## V3Rh3Co2 (Immm, No. 71), under 12 GPa
PET-OMat-S (machine-learned potential) results
average volume per atom: 12.2 Å³ per atom

## LaIrGa2 (Cmcm)
PET-MAD-S 1.6 (machine-learned potential) results
formation energy: -0.80 eV per atom